hydroxylated (101) face of α-cristobalite (SiO2) bearing 4.9 Q³ silanols per nm², etch step (*CH2)Si(CH3)3 + HCl(g) → *CH3 + SiCl(CH3)3(g) (HCl breaking the last Si-C back bond), lateral cell size: 1.63 nm² by HSE06-D3(BJ)//r²SCAN+rVV10 (remark: r2SCAN+rVV10 missed its lab check on barriers) => E_act (adsorbed reactants → TS) 1.06 eV, saddle-point energy relative to the separated-reactant asymptote 0.72 eV, energy barrier for the back reaction from the adsorbed product complex 2.17 eV, overall reaction barrier, taken as the greatest climb from any state to a later one on the energy profile including desorption 1.06 eV